DFT results

Al3 Fe1 Si2 Y3 [P-62m, No. 189] by PBEsol => fully quasi-harmonic average linear thermal expansivity at room temperature using the PBEsol functional 10.4 10⁻⁶/K, degree of cancellation of the positive part of the thermal expansion by negative-γ phonon modes at room temperature with the PBEsol functional 0.00 %
Ca12Be17O29 [F-43m], (110) surface by r2SCAN => E$_{surf}$ 1.6 J m⁻²